Task: estimate the DFT-r2SCAN result for CuTe2 (Pnnm).
Answer: N(E) within ~0.2 eV of EF 0.536 states/eV per atom, direction-averaged ωp 4.529 eV and (ρλ)_avg over directions 15.53 10⁻¹⁶ Ω m²

Q: What does DFT-HSE06 give for PdFeOTe (P4/nmm, #129) (-1.5% [110] uniaxial strain, lateral dimensions fixed) (remark: doubtful: it relaxed to a cell whose proportions differ from the given one's by over 8%)?
A: The N(E) within ~0.2 eV of EF is 0.278 states/eV per atom, the electron spin polarization in an energy window around EF is -2.50 %, the maximum site-projected spin moment is 3.789 Bohr magnetons, the strain-induced change in total energy is 3.017 meV per atom and the uniaxial stress (tension positive) is -3.851 GPa.